Computed values

WSe6ICl6 (P-1), phosphorus incorporated on the selenium sublattice (P_Se) (site 3 of 3), 1-in-12 replacement by PET-MAD-S 1.6 (machine-learned potential) (remark: doubtful: it includes the strain energy of another functional's geometry) => substitution energy 0.6 eV
Mg8YAg4 (C2/m), cadmium incorporated on the magnesium sublattice (Cd_Mg) (12-fold site), 1-in-16 replacement by SOGGA (remark: doubtful: it includes the strain energy of another functional's geometry) => substitution energy -0.2 eV
yttrium hexaboride (Pm-3m), magnesium incorporated on the yttrium sublattice (Mg_Y), 1-in-8 replacement by r2SCAN+rVV10 => substitution energy 3.0 eV
Ba2YHfO6 (Fm-3m), molybdenum incorporated on the hafnium sublattice (Mo_Hf), 1-in-4 replacement by DFT-LDA (remark: doubtful: it includes the strain energy of another functional's geometry) => substitution energy 0.0 eV
TiSi4C5 (Imm2), nitrogen incorporated on the carbon sublattice (N_C) (next to 4 Si), 1-in-25 replacement by r²SCAN => substitution energy -0.8 eV
Fe2CoPd9 (P4/mmm), Pt substituting for Pd (site 1 of 4), 1 in 36 by GGA-PBEsol => substitution energy -0.2 eV
delafossite copper aluminum dioxide (R-3m), germanium incorporated on the copper sublattice (Ge_Cu), 1-in-7 replacement by AM05 (remark: doubtful: it includes the strain energy of another functional's geometry) => substitution energy 0.8 eV
HgZn5S4Se2 (P1), magnesium incorporated on the zinc sublattice (Mg_Zn) (site 1 of 5), 1-in-10 replacement by GGA-PBEsol => substitution energy -1.1 eV
Ta3B2 (P4/mbm), zirconium incorporated on the tantalum sublattice (Zr_Ta) (12-fold site), 1-in-24 replacement by PET-OMat-S (machine-learned potential) => substitution energy 1.0 eV
ZrRu2Sn (Fm-3m), Si substituting for Sn, 1 in 8 by OFR2 (remark: doubtful: it includes the strain energy of another functional's geometry) => substitution energy -0.3 eV
GeSiC (I-4m2), phosphorus incorporated on the silicon sublattice (P_Si), 1-in-10 replacement by PET-MAD-S 1.6 (machine-learned potential) => substitution energy 1.1 eV
Co2AuSe4 (I4_1/amd), tellurium incorporated on the selenium sublattice (Te_Se), 1-in-16 replacement by r²SCAN => substitution energy 0.3 eV
InAlPSb (Pmc21), Si substituting for Sb, 1 in 8 by r²SCAN (remark: doubtful) => substitution energy 0.9 eV
Ti4VGa3 (I4/mmm), Sn substituting for Ga (8-fold site), 1 in 12 by r2SCAN-L (remark: doubtful: it includes the strain energy of another functional's geometry) => substitution energy 0.6 eV
Bi4SeS (P-3m1), iodine incorporated on the selenium sublattice (I_Se), 1-in-6 replacement by r²SCAN => substitution energy -0.8 eV
IrCoPt (I4mm), gold incorporated on the iridium sublattice (Au_Ir), 1-in-18 replacement by SevenNet-l3i5 (machine-learned potential) => substitution energy 0.8 eV